Calculated properties

## chalcopyrite copper gallium diselenide
r2SCAN results
remark: doubtful: it includes the strain energy of another functional's geometry
E_f: -0.58 eV atom⁻¹
measured: formation enthalpy -316.6 kJ/mol

## (11-20) hexagonal CoFe surface (P-6m2), thickness t = 7.5 Å
PBE results
N(E) within ~0.2 eV of E_F: 0.954 states/eV per atom
largest local magnetic moment (spin contribution): 2.959 μ_B

## orthorhombic TaNbO5 (Pmc21)
PBE0 results
remark: doubtful: it includes the strain energy of another functional's geometry
mixing energy relative to Ta2O5 and Nb2O5 in the Pbam structure: 1.260 meV per atom

## rhombohedral InAl4P3As2 (R3m), neutral point defect As_P (next to 4 Al), 40-atom host supercell, chemical potentials taken from the elemental phases
PBEsol results
remark: doubtful: it includes the strain energy of another functional's geometry
formation energy E_f: 0.24 eV